Relaxed structures from a DFT study of Ca on Ga's site at the threading mixed (a+c) dislocation in GaN (P63mc)

They can include metastable forms and reference structures, such as a clean host or a free molecule. Learned potentials proposed many of the starting structures, and made any amorphous part.

The defect in the dipole's cell (CaGa335N336, charge -1), relaxed in r2SCAN:
672
Lattice="19.2073 -19.3712 2.4399 18.9034 19.3712 -3.2153 0 0 10.3674" pbc="T T T"
N 16.981 11.959 -1.855
N 21.716 9.213 -1.771
N 23.346 11.994 -1.786
N 15.639 14.776 -1.812
N 20.183 11.982 -1.749
Ga 13.673 10.181 -1.569
N 18.778 14.774 -1.636
N 21.947 14.763 -1.625
Ga 28.045 7.445 -1.5
Ga 26.453 10.16 -1.366
N 20.651 17.542 -1.416
N 17.477 17.583 -1.411
Ga 16.903 10.106 -1.271
Ga 15.385 12.959 -1.308
Ga 24.915 7.424 -1.198
Ga 23.303 10.158 -1.174
Ga 24.944 12.915 -1.178
Ga 26.62 4.716 -1.124
Ga 18.552 7.346 -1.14
Ga 21.76 7.388 -1.083
Ga 20.119 10.133 -1.144
Ga 18.584 12.906 -1.122
Ga 21.783 12.909 -1.081
Ga 17.161 15.69 -0.993
Ga 20.335 4.612 -0.914
Ga 23.51 4.648 -0.939
Ga 20.382 15.676 -0.924
Ga 28.584 2.084 -0.798
Ga 25.45 1.914 -0.702
Ga 19.096 18.455 -0.697
Ga 35.352 0.993 -0.594
Ga 32.192 1.273 -0.608
Ga 19.136 1.825 -0.627
Ga 22.295 1.867 -0.638
Ga 30.309 -0.525 -0.489
Ga 27.334 -0.804 -0.361
N 32.565 4.781 -0.356
Ga 24.201 -0.886 -0.339
N 7.084 4.64 -0.281
Ga 12.85 0.539 -0.126
Ga 34.171 3.787 -0.1
N 10.356 4.574 -0.115
N 8.862 7.394 -0.071
Ga 9.886 0.841 0.033
Ga 6.738 0.912 0.044
Ga 29.306 -3.563 0.125
Ga 3.576 0.921 0.06
N 10.527 10.211 0.082
N 12.121 7.322 0.213
Ga 16.784 -3.799 0.316
Ga 5.448 3.696 0.266
Ga 8.657 3.665 0.331
N 29.571 4.785 0.281
N 13.721 4.406 0.403
Ga 7.211 6.47 0.45
N 27.987 7.465 0.439
N 13.732 10.169 0.407
Ga 31.172 -6.304 0.641
Ga 11.929 3.576 0.557
Ga 10.43 6.415 0.634
N 15.332 7.279 0.588
N 26.41 10.181 0.578
N 12.202 -4.774 0.729
Ga 31.202 4.038 0.742
N 24.894 7.418 0.748
N 16.925 10.118 0.696
N 15.403 12.978 0.673
Ga 15.395 -6.588 0.836
N 26.595 4.692 0.817
N 18.569 7.328 0.824
N 20.121 10.134 0.814
N 23.283 10.167 0.776
N 18.59 12.919 0.842
N 24.902 12.945 0.77
N 10.644 -7.439 0.889
N 17.127 4.503 0.925
Ga 29.613 6.592 0.893
N 21.762 7.375 0.871
Ga 12.085 9.209 0.853
N 21.761 12.929 0.873
N 33.54 -1.496 1.047
N 20.361 4.581 1.046
N 23.52 4.625 1.012
Ga 13.675 6.29 1.014
N 17.189 15.741 0.984
N 20.356 15.711 1.033
Ga 13.843 -9.271 1.079
Ca 32.778 -3.641 1.077
Ga 28.022 9.268 1.067
Ga 13.737 12.034 1.054
N 7.555 -7.389 1.241
Ga 13.843 -4.063 1.189
N 28.634 2.012 1.153
Ga 15.285 9.171 1.186
Ga 12.276 -6.586 1.339
N 9.23 -4.668 1.272
N 32.206 1.427 1.323
N 16.007 1.637 1.35
N 19.162 1.781 1.332
N 22.323 1.836 1.319
N 25.479 1.884 1.256
Ga 26.505 6.532 1.318
Ga 24.882 9.249 1.346
N 19.068 18.505 1.258
N 30.313 -0.515 1.437
N 35.383 1.077 1.361
Ga 28.2 3.84 1.411
Ga 16.954 6.399 1.402
Ga 18.515 9.198 1.407
Ga 16.95 11.984 1.359
Ga 23.346 11.992 1.447
Ga 15.518 14.835 1.443
Ga 10.693 -9.242 1.506
N 6.172 -4.609 1.502
Ga 20.192 6.45 1.549
Ga 23.372 6.48 1.521
Ga 21.72 9.225 1.459
Ga 20.166 11.978 1.476
N 11.204 -1.987 1.565
N 24.223 -0.919 1.615
N 27.344 -0.823 1.585
Ga 15.603 3.511 1.584
Ga 21.921 14.748 1.604
Ga 18.736 14.752 1.575
N 8.066 -1.851 1.688
N 14.76 -1.367 1.703
N 17.895 -1.057 1.719
N 21.068 -0.963 1.653
Ga 18.809 3.653 1.742
Ga 25.136 3.738 1.68
Ga 9.166 -6.506 1.785
N 4.909 -1.83 1.768
Ga 35.159 -0.823 1.781
N 12.832 0.568 1.803
Ga 21.996 3.699 1.766
N 34.146 3.891 1.835
Ga 17.451 17.548 1.801
Ga 20.618 17.518 1.81
Ga 10.833 -3.825 1.853
N 22.999 -3.71 1.926
N 26.175 -3.667 1.948
Ga 32.145 -0.533 1.905
N 19.856 -3.749 2.013
N 29.344 -3.48 2.024
N 3.605 0.946 2.015
N 6.764 0.94 1.998
N 9.901 0.881 1.984
Ga 23.961 0.953 2.035
Ga 27.138 1.046 1.977
Ga 30.335 1.455 2.025
N 23.075 -14.723 2.127
N 24.804 -6.461 2.148
Ga 7.774 -3.709 2.14
Ga 17.666 0.831 2.101
Ga 20.8 0.911 2.072
Ga 33.851 2.035 2.141
N 19.908 -14.715 2.201
N 24.829 -11.97 2.247
N 21.613 -6.488 2.179
Ga 14.653 0.577 2.248
N 5.473 3.72 2.224
N 21.632 -11.979 2.272
N 23.265 -9.227 2.252
N 26.484 -9.199 2.303
N 28.051 -6.392 2.283
N 16.762 -3.883 2.253
Ga 4.644 -3.69 2.262
Ga 25.869 -1.786 2.349
Ga 29.023 -1.649 2.309
N 8.688 3.698 2.293
N 16.787 -14.652 2.4
N 18.476 -11.966 2.44
N 20.09 -9.247 2.359
N 18.467 -6.538 2.371
Ga 19.547 -1.883 2.433
Ga 22.705 -1.838 2.369
Ga 12.879 -1.401 2.407
Ga 9.71 -1.004 2.388
N 7.23 6.484 2.409
Ga 19.618 -18.445 2.542
Ga 16.388 -2.036 2.531
Ga 3.358 -0.921 2.499
Ga 6.529 -0.93 2.457
N 11.962 3.595 2.514
N 16.935 -9.256 2.625
Ga 24.636 -4.583 2.641
N 31.067 3.791 2.567
N 10.465 6.428 2.6
Ga 21.481 -15.681 2.733
N 31.386 -6.263 2.676
Ga 21.473 -4.623 2.678
Ga 27.901 -4.471 2.73
Ga 11.565 1.7 2.714
Ga 2.053 1.85 2.744
Ga 8.389 1.818 2.727
Ga 5.218 1.851 2.716
N 15.334 -11.936 2.766
Ga 23.232 -7.372 2.83
N 15.337 -6.56 2.775
N 29.543 6.547 2.832
N 12.122 9.192 2.826
Ga 18.344 -15.669 2.853
Ga 20.065 -12.916 2.949
Ga 23.225 -12.907 2.853
Ga 21.695 -10.153 2.936
Ga 24.874 -10.124 2.901
Ga 20.083 -7.411 2.947
Ga 26.441 -7.321 2.871
Ga 18.379 -4.684 2.855
Ga 7.101 4.612 2.941
Ga 32.675 4.7 2.894
Ga 28.085 -10.108 3.021
N 13.786 -9.24 3.019
N 13.724 -3.779 3.006
N 13.738 6.295 2.992
N 27.97 9.245 3.008
N 13.741 12.049 3.028
Ga 18.551 -10.162 3.123
Ga 29.687 -7.248 3.105
Ga 10.361 4.532 3.098
Ga 8.847 7.374 3.144
Ga 16.939 -12.884 3.191
N 12.205 -11.896 3.212
Ga 16.965 -7.441 3.237
N 15.317 9.165 3.159
N 12.214 -6.528 3.279
Ga 15.314 -4.722 3.331
N 28.098 3.748 3.35
N 26.448 6.489 3.263
N 24.854 9.232 3.293
Ga 10.481 10.178 3.286
N 16.975 11.989 3.326
N 10.638 -9.208 3.447
N 33.212 -3.477 3.393
N 16.982 6.377 3.369
Ga 12.082 7.298 3.422
N 18.534 9.191 3.369
N 21.716 9.214 3.413
N 20.183 11.983 3.435
N 23.346 11.994 3.397
N 15.549 14.841 3.44
Ga 15.412 -10.145 3.457
N 15.541 3.519 3.522
Ga 29.698 4.753 3.528
N 20.183 6.425 3.506
N 23.339 6.448 3.472
N 18.768 14.768 3.54
Ga 13.829 -12.81 3.611
Ga 31.662 -4.549 3.604
N 25.069 3.682 3.627
Ga 13.761 4.42 3.64
Ga 13.688 10.159 3.628
N 21.944 14.762 3.559
Ga 13.838 -7.447 3.676
N 9.108 -6.464 3.728
N 35.132 -0.793 3.74
N 18.767 3.621 3.7
N 21.946 3.656 3.72
Ga 28.042 7.449 3.683
N 10.738 -3.74 3.788
N 32.111 -0.549 3.846
Ga 15.3 7.29 3.8
Ga 26.453 10.162 3.818
N 20.65 17.54 3.767
N 17.482 17.584 3.763
Ga 12.266 -10.111 3.879
N 27.082 0.978 3.939
Ga 16.903 10.118 3.912
Ga 15.361 12.944 3.884
Ga 12.351 -4.73 3.975
N 20.748 0.862 4.025
N 23.901 0.898 3.991
N 30.287 1.353 3.965
Ga 18.551 7.35 4.044
Ga 24.915 7.424 3.986
Ga 20.12 10.134 4.041
Ga 23.303 10.158 4.01
Ga 24.944 12.915 4.006
Ga 10.709 -7.42 4.134
N 7.709 -3.66 4.085
N 17.618 0.789 4.05
N 33.847 2.106 4.092
Ga 17.085 4.556 4.139
Ga 26.62 4.715 4.06
Ga 21.76 7.388 4.101
Ga 18.588 12.902 4.07
Ga 21.783 12.908 4.104
N 4.597 -3.651 4.214
N 14.617 0.549 4.181
Ga 23.511 4.647 4.245
Ga 17.211 15.709 4.215
N 22.656 -1.889 4.323
N 25.826 -1.844 4.307
N 28.982 -1.761 4.286
Ga 33.485 -1.734 4.27
N 12.826 -1.327 4.342
N 9.653 -0.952 4.347
Ga 20.336 4.613 4.27
Ga 20.384 15.675 4.262
N 19.497 -1.937 4.387
N 6.474 -0.883 4.412
Ga 28.591 2.086 4.389
N 19.644 -18.411 4.497
Ga 7.58 -7.39 4.482
Ga 9.259 -4.693 4.516
N 16.386 -2.114 4.482
N 3.315 -0.878 4.453
Ga 22.299 1.866 4.545
Ga 25.457 1.911 4.483
Ga 19.103 18.458 4.49
N 21.427 -4.664 4.629
N 24.616 -4.623 4.6
Ga 35.346 0.985 4.57
Ga 32.207 1.271 4.583
Ga 15.986 1.714 4.572
Ga 19.139 1.824 4.556
N 21.501 -15.656 4.686
Ga 6.163 -4.624 4.738
N 27.891 -4.556 4.712
Ga 30.329 -0.525 4.682
N 11.503 1.783 4.672
N 2.01 1.893 4.698
N 5.177 1.891 4.671
N 8.351 1.865 4.683
N 18.355 -15.623 4.802
N 23.233 -12.891 4.807
N 23.208 -7.389 4.784
N 26.435 -7.349 4.835
N 18.304 -4.741 4.799
Ga 11.152 -2.074 4.799
Ga 24.216 -0.889 4.844
Ga 27.364 -0.816 4.823
N 32.575 4.792 4.831
N 20.059 -12.895 4.897
N 21.68 -10.15 4.886
N 24.875 -10.126 4.858
N 20.038 -7.429 4.894
Ga 8.033 -1.884 4.915
Ga 14.734 -1.284 4.941
Ga 17.88 -0.994 4.941
Ga 21.053 -0.925 4.88
N 7.082 4.636 4.902
N 28.1 -10.125 4.985
Ga 4.879 -1.853 4.996
N 16.913 -12.852 5.132
N 18.516 -10.158 5.067
N 29.704 -7.317 5.073
Ga 12.851 0.538 5.057
Ga 34.174 3.789 5.084
N 10.356 4.571 5.069
N 8.857 7.383 5.11
N 16.897 -7.469 5.18
Ga 19.852 -3.709 5.246
Ga 22.995 -3.677 5.154
Ga 26.194 -3.635 5.163
Ga 9.886 0.84 5.216
Ga 3.576 0.921 5.243
Ga 6.738 0.912 5.227
Ga 18.11 -17.486 5.264
N 15.197 -4.812 5.268
N 10.511 10.178 5.257
Ga 23.11 -14.751 5.356
Ga 19.961 -14.748 5.437
N 15.358 -10.154 5.397
Ga 21.617 -6.461 5.411
Ga 24.793 -6.432 5.374
N 31.264 -4.466 5.416
Ga 29.46 -3.571 5.369
Ga 5.447 3.694 5.45
N 12.12 7.315 5.396
Ga 21.663 -11.988 5.505
Ga 24.838 -11.978 5.473
Ga 23.273 -9.215 5.482
Ga 26.469 -9.194 5.524
Ga 28.016 -6.385 5.499
Ga 16.788 -3.798 5.499
Ga 8.657 3.663 5.514
N 29.556 4.798 5.465
Ga 16.864 -14.699 5.641
N 13.766 -12.829 5.55
Ga 20.119 -9.237 5.595
N 13.765 -7.479 5.616
Ga 18.492 -6.509 5.611
N 13.722 4.403 5.588
Ga 7.207 6.463 5.633
N 27.983 7.469 5.624
N 13.725 10.169 5.6
Ga 18.529 -11.983 5.679
Ga 11.929 3.574 5.74
N 12.203 -10.133 5.818
Ga 10.428 6.411 5.817
N 15.331 7.278 5.773
N 26.409 10.183 5.762
N 15.384 12.953 5.843
Ga 16.985 -9.265 5.866
Ga 31.265 -6.373 5.912
N 12.203 -4.773 5.913
Ga 31.194 4.075 5.912
N 24.893 7.418 5.932
N 16.924 10.115 5.876
Ga 15.404 -11.967 6.006
Ga 15.396 -6.587 6.02
N 26.595 4.689 6.002
N 18.568 7.327 6.007
Ga 12.081 9.202 6.037
N 20.12 10.135 5.998
N 23.282 10.167 5.96
N 18.581 12.921 6.03
N 24.9 12.946 5.954
N 10.644 -7.437 6.073
N 17.127 4.503 6.109
Ga 29.609 6.602 6.08
N 21.761 7.375 6.055
N 21.758 12.929 6.057
N 33.516 -1.636 6.247
N 20.361 4.58 6.229
N 23.522 4.623 6.196
Ga 13.675 6.288 6.198
N 17.176 15.749 6.16
N 20.349 15.71 6.216
Ga 13.844 -9.269 6.263
N 28.641 2.006 6.34
Ga 28.02 9.271 6.251
Ga 13.693 12.058 6.252
N 7.554 -7.388 6.425
Ga 13.845 -4.062 6.372
N 25.487 1.876 6.441
Ga 15.279 9.174 6.37
N 19.068 18.504 6.444
Ga 12.272 -11.931 6.455
Ga 12.276 -6.585 6.523
N 9.23 -4.667 6.455
N 35.368 1.051 6.53
N 32.234 1.348 6.522
N 16.008 1.637 6.533
N 19.163 1.78 6.515
N 22.326 1.834 6.502
Ga 26.504 6.531 6.502
Ga 24.881 9.249 6.53
Ga 16.939 11.977 6.548
Ga 33.277 -3.5 6.592
N 30.305 -0.543 6.613
Ga 28.198 3.835 6.597
Ga 16.953 6.4 6.587
Ga 18.514 9.197 6.591
Ga 21.719 9.226 6.643
Ga 23.344 11.992 6.632
Ga 15.509 14.787 6.642
Ga 10.693 -9.241 6.69
N 6.171 -4.608 6.686
N 11.204 -1.987 6.749
Ga 20.191 6.45 6.733
Ga 23.372 6.479 6.705
Ga 20.162 11.98 6.662
N 21.072 -0.964 6.836
N 24.231 -0.923 6.798
N 27.363 -0.853 6.772
Ga 15.601 3.511 6.766
Ga 21.917 14.748 6.79
Ga 18.723 14.754 6.776
N 8.066 -1.851 6.871
N 14.761 -1.366 6.887
N 17.897 -1.056 6.903
Ga 18.809 3.653 6.925
Ga 21.997 3.698 6.949
Ga 25.137 3.733 6.863
Ga 9.166 -6.506 6.969
Ga 10.833 -3.824 7.037
N 4.909 -1.831 6.951
Ga 35.177 -0.831 6.954
N 12.833 0.568 6.987
N 34.146 3.872 7.019
Ga 17.454 17.546 7.001
Ga 20.618 17.517 6.996
N 23.01 -3.71 7.108
N 26.204 -3.674 7.122
Ga 32.122 -0.582 7.091
N 18.062 -17.443 7.217
N 19.861 -3.748 7.196
N 3.603 0.945 7.199
N 6.764 0.939 7.182
N 9.901 0.881 7.168
Ga 23.964 0.95 7.218
Ga 27.148 1.031 7.158
Ga 30.347 1.445 7.205
N 23.075 -14.724 7.311
N 24.804 -6.463 7.331
Ga 7.773 -3.709 7.323
N 29.456 -3.569 7.322
Ga 17.666 0.831 7.284
Ga 20.802 0.911 7.255
Ga 33.852 2.017 7.33
N 19.908 -14.714 7.386
N 24.826 -11.973 7.43
N 23.264 -9.227 7.435
N 21.614 -6.487 7.362
N 16.764 -3.882 7.436
Ga 4.643 -3.691 7.447
Ga 14.654 0.577 7.432
N 5.472 3.718 7.407
N 21.631 -11.979 7.455
N 20.091 -9.246 7.542
N 26.479 -9.209 7.485
N 28.044 -6.421 7.463
Ga 25.87 -1.792 7.534
Ga 29.037 -1.667 7.51
N 8.688 3.697 7.477
N 16.789 -14.649 7.585
N 18.477 -11.964 7.624
N 18.469 -6.537 7.554
Ga 19.549 -1.883 7.616
Ga 22.707 -1.839 7.552
Ga 12.88 -1.401 7.59
Ga 9.71 -1.004 7.572
Ga 6.529 -0.93 7.641
N 7.226 6.479 7.592
Ga 19.617 -18.446 7.724
Ga 16.389 -2.035 7.715
Ga 3.359 -0.922 7.683
N 11.962 3.594 7.698
N 31.072 3.769 7.727
N 16.936 -9.254 7.808
N 31.326 -6.374 7.846
Ga 24.643 -4.585 7.822
N 10.463 6.425 7.784
Ga 21.481 -15.682 7.916
N 15.337 -11.931 7.949
Ga 21.478 -4.622 7.861
Ga 27.867 -4.513 7.922
Ga 11.565 1.7 7.898
Ga 2.052 1.849 7.928
Ga 5.218 1.85 7.9
Ga 8.389 1.817 7.911
Ga 18.344 -15.67 8.037
Ga 23.223 -12.909 8.037
Ga 23.23 -7.372 8.014
N 15.337 -6.559 7.958
Ga 18.381 -4.683 8.038
N 29.547 6.539 8.018
N 12.112 9.19 8.011
Ga 20.064 -12.916 8.132
Ga 21.694 -10.153 8.12
Ga 24.869 -10.129 8.085
Ga 20.084 -7.41 8.131
Ga 26.431 -7.335 8.058
Ga 7.099 4.609 8.125
Ga 32.675 4.687 8.074
Ga 28.075 -10.127 8.204
N 13.786 -9.239 8.203
N 13.725 -3.778 8.189
N 13.735 6.295 8.176
N 27.971 9.242 8.192
N 13.693 12.086 8.225
Ga 18.551 -10.161 8.307
Ga 29.658 -7.305 8.3
Ga 10.361 4.531 8.281
Ga 8.843 7.368 8.329
N 15.306 9.171 8.342
Ga 16.94 -12.882 8.374
N 12.204 -11.894 8.396
Ga 16.966 -7.439 8.421
Ga 31.199 -4.461 8.39
N 26.448 6.489 8.446
N 12.214 -6.527 8.462
Ga 15.315 -4.721 8.514
N 33.112 -3.55 8.522
N 28.099 3.747 8.534
N 24.854 9.232 8.476
Ga 10.466 10.165 8.478
Ga 15.413 -10.142 8.64
N 10.637 -9.207 8.631
N 16.979 6.379 8.553
Ga 12.08 7.299 8.606
N 18.535 9.183 8.552
N 15.539 3.52 8.705
Ga 29.707 4.74 8.711
N 20.184 6.423 8.69
N 23.339 6.448 8.655
Ga 13.833 -12.8 8.796
N 25.068 3.683 8.809
Ga 13.759 4.42 8.824
Ga 13.839 -7.446 8.86
N 9.107 -6.464 8.912
N 35.153 -0.782 8.899
N 18.765 3.622 8.883
N 21.945 3.656 8.903
N 10.738 -3.74 8.972
N 32.087 -0.561 9.019
Ga 15.295 7.294 8.981
Ga 12.266 -10.108 9.062
N 27.07 0.981 9.116
N 30.276 1.346 9.141
Ga 12.351 -4.729 9.159
N 17.616 0.79 9.234
N 20.744 0.863 9.208
N 23.894 0.9 9.173
Ga 10.709 -7.418 9.318
N 7.708 -3.659 9.269
N 33.846 2.094 9.278
Ga 17.082 4.557 9.321
N 4.594 -3.651 9.397
N 14.616 0.549 9.365
N 22.644 -1.889 9.505
N 25.802 -1.844 9.488
N 28.942 -1.741 9.455
Ga 33.519 -1.641 9.487
N 12.824 -1.326 9.526
N 9.652 -0.951 9.531
N 19.491 -1.937 9.57
N 3.314 -0.878 9.637
N 6.474 -0.883 9.596
N 19.642 -18.413 9.68
Ga 7.579 -7.388 9.666
Ga 9.259 -4.693 9.699
N 16.383 -2.114 9.665
N 21.411 -4.667 9.811
N 24.575 -4.628 9.778
Ga 15.984 1.715 9.755
N 21.499 -15.658 9.869
Ga 6.161 -4.624 9.922
N 27.758 -4.578 9.865
N 11.502 1.784 9.856
N 2.01 1.894 9.881
N 5.178 1.892 9.855
N 8.351 1.866 9.867
N 18.349 -15.633 9.985
N 23.23 -12.894 9.991
N 24.868 -10.131 10.042
N 23.197 -7.394 9.968
N 26.412 -7.362 10.02
N 18.297 -4.742 9.982
Ga 11.152 -2.073 9.983
N 20.056 -12.899 10.081
N 21.675 -10.153 10.07
N 20.033 -7.432 10.078
Ga 8.033 -1.884 10.099
Ga 14.732 -1.284 10.124
Ga 17.876 -0.994 10.125
Ga 21.046 -0.924 10.064
N 28.088 -10.139 10.17
N 30.919 -4.55 10.235
Ga 4.878 -1.853 10.18
N 16.91 -12.858 10.316
N 18.513 -10.161 10.251
N 29.646 -7.358 10.268
Ga 22.973 -3.677 10.338
Ga 18.103 -17.498 10.444
N 16.894 -7.471 10.364
Ga 19.843 -3.709 10.43
Ga 26.134 -3.636 10.358
Ga 23.108 -14.752 10.54
N 15.194 -4.813 10.451
Ga 19.957 -14.753 10.62
N 15.357 -10.159 10.581
Ga 21.611 -6.462 10.595
Ga 24.779 -6.434 10.557
N 13.766 -12.839 10.735
Ga 21.66 -11.991 10.689
Ga 24.835 -11.982 10.657
Ga 23.269 -9.218 10.666
Ga 26.462 -9.2 10.708
Ga 27.983 -6.381 10.681
Ga 16.861 -14.706 10.825
Ga 20.116 -9.239 10.779
N 13.763 -7.48 10.8
Ga 18.489 -6.51 10.795
Ga 18.526 -11.986 10.863
N 12.203 -10.137 11.002
Ga 16.983 -9.267 11.05
Ga 15.402 -11.972 11.191
Ga 12.274 -11.935 11.64
N 18.061 -17.443 12.397
